Calculated properties

r2SCAN run on hexagonal La2O3 in P-3m1, neutral O vacancy, site 1a at 0 0 0, O-rich finished: E_f (unrelaxed) = 6.77 eV, Δμ_tot = 0.0 μB
r2SCAN+rVV10 with HSE06 band edges run on In₂ZnTe₃Se in P1, triclinic, V(In), at (0.48, 0.52, 1.0) on Wyckoff site 1a, growth optimized to form this defect finished: energy of defect formation with the Fermi level at the gap centre = 1.92 eV
HSE06 run on monoclinic HfO2 in P21/c, Sn on Hf's site next to interstitial F (remark: Sn_Hf–F_i(+1) can rearrange into a lower defect; Sn_Hf–F_i(+1) is lower with its parts further apart; Sn_Hf–F_i can rearrange into a lower defect; F_i(+1) can rearrange into a lower defect; F_i can rearrange into a lower defect) finished: complex binding energy (Sn(Hf)× + Fᵢ• -> (Sn(Hf)–Fᵢ)•, energy cost of separating the pair) = 0.05 eV
r2SCAN with HSE06 band edges run on tin(II) oxide carbodiimide (Sn₂O(CN₂)) in Pccn, orthorhombic, O(N), in equilibrium with the competing phases the host would decompose into finished: energy of defect formation with the Fermi level at the gap centre = 1.31 eV
r2SCAN run on cotunnite-type strontium hydride (101) in Pnma, orthorhombic, SrH termination above H finished: E_CBM − ESS (lowest unoccupied surface state) = 0.20 eV, isotropic surface stress f (tensile positive) = -0.2 N/m
r2SCAN+rVV10 run on ThTe₂I₂ (112̄) in C2/m, monoclinic, TeI termination above Th finished: displacement of surface iodine atoms away from the middle of the slab = -0.03 Å, displacement of surface tellurium atoms away from the middle of the slab = -0.03 Å
HSE06 run on garnet YAG, interstitial tin (Snᵢ) diffusion, net charge +4 (remark: r2SCAN's barrier changed by -0.30 eV from the smaller supercell to the larger, so it may not be converged in the cell's size; In r2SCAN a form with the displaced host atom further from the guest, or the host further rearranged, lies up to 0.2 eV below the lowest compact form) finished: energy barrier for three-dimensional migration = 1.94 eV
r2SCAN+rVV10 run on SnMgI₄ in C2/m, monoclinic finished: E_exf per unit area = 11.5 meV Å⁻², energy cost per atom of exfoliating a layer = 63 meV per atom, monolayer ionization energy = 5.76 eV
HSE06 run on ordered Hf₀.₅Zr₀.₅O₂ in Pc, monoclinic, Mg(Hf)–Hᵢ center, alloy with ordered site occupancy (remark: the host may rearrange around Mg_Hf–H_i(+1)) finished: net spin moment at charge +1 = 0 μB
r2SCAN run on Mn₃NiCu₂O₈ (011̄2) in R3̄m, rhombohedral, Cu termination above Mn₂O₄, from the bulk band edges finished: ionization potential (IP) = 4.9 eV
r2SCAN+rVV10 run on Ca₂Sb₂S₅ (101̄) in P2₁/c, monoclinic, Sb₂S termination above S finished: displacement of surface antimony atoms away from the middle of the slab = -0.41 Å, displacement of surface sulfur atoms away from the middle of the slab = -0.10 Å
r2SCAN run on NiIrO4 in I41md finished: theoretical energy gap = 0.0 eV
HSE06 run on beta-Ga2O3 in C2/m, F on O's site next to Li on Ga's site finished: (1+/2+) level relative to the valence band maximum = 0.29 eV, (1+/2+) level's depth below the conduction band minimum = 3.89 eV, (0/1+) level relative to the valence band maximum = 1.05 eV, (0/1+) level's depth below the conduction band minimum = 3.13 eV, (1-/0) level relative to the valence band maximum = 1.34 eV, (1-/0) level's depth below the conduction band minimum = 2.84 eV
r2SCAN run on chromium tetraboride (CrB₄) in Pnnm, orthorhombic, neutral V(B), Wyckoff site 4g, x = 0.23, y = 0.68, z = 0, boron-rich environment finished: E_f (unrelaxed) = 2.88 eV, Δμ_tot = 0.0 μB
r2SCAN+rVV10 run on Rb2AgAsS4 in P-1, (010) surface, ending in Rb over S finished: theoretical band gap at the surface = 1.88 eV
r2SCAN with HSE06 band edges run on zinc-blende Ge₀.₅Si₀.₅, Ru(Ge) (remark: further charges may be stable) finished: zero-phonon line for hole capture in charge state -1 = 0.83 eV, Franck-Condon shift dFC for capture of a hole by a center of charge -1 = 0.21 eV, average phonon energy ⟨ħω⟩ for hole trapping at a defect of charge -1 = 30 meV, Huang–Rhys factor (lower bound) for hole capture in the -1 charge state = 7.1, classical activation barrier to radiationless hole capture at a centre of charge -1 = 0.44 eV, PL peak position for radiative hole capture by the -1 charge state = 0.62 eV
r2SCAN run on ZrNiAl-type RuScSi, neutral V(Sc), Sc-rich growth conditions finished: E_f (unrelaxed) = 4.74 eV, Δμ_tot = 0.0 μB
r2SCAN with HSE06 band edges run on velikite (SnHgCu₂S₄), Hg(Cu), growth conditions most conducive to defect formation finished: formation energy at the VBM for charge state +1 = -0.18 eV, formation energy at the VBM for charge state 0 = 0.50 eV
r2SCAN run on tetragonal strontium titanate, Fe(Ti) (remark: sensitive to the host's soft mode; the perfect host can distort, which the reference lacks) finished: metastable (0/1+) level relative to the valence band maximum = 0.89 eV, metastable (1-/0) level relative to the valence band maximum = 0.83 eV
HSE06 run on ZnYAsO (101) in P4/nmm, tetragonal, As termination above ZnO, from the bulk band edges finished: EA = 3.2 eV
r2SCAN+rVV10 run on YCmCl₆ in C2, monoclinic finished: electron affinity of the monolayer = 4.01 eV, net moment μ_net of the free-standing layer = 7 μB per formula unit, layer thickness d (between outermost atomic centres) = 2.99 Å, interlayer distance in the bulk crystal = 5.88 Å, shortest interlayer contact = 3.65 Å
HSE06 run on Ta₂Ba₄O₉ (101̄0) in P6₃/m, hexagonal, 2 Ba (out of Ba₂Ta₂) termination above 2 O, O, O, 2 Ta (out of Ba₂Ta₂) and 2 O, from the bulk band edges finished: ionization potential (IP) = 4.8 eV
r2SCAN+rVV10 run on RhLaBa in R3̄m, rhombohedral finished: layer thickness d (between outermost atomic centres) = 3.17 Å, strain ε of the layer when freed from the bulk = 0.6 %, interlayer distance in the bulk crystal = 7.04 Å, shortest interlayer contact = 4.27 Å
r2SCAN run on Heusler AlNbRu₂ (100), a half-occupied layer of Ru termination above NbAl finished: displacement of surface ruthenium atoms away from the middle of the slab = -0.27 Å